[DFT-PBE] BaCdSe2 (space group R-3m), at 6 GPa: computed minimum direct band gap = 1.419 eV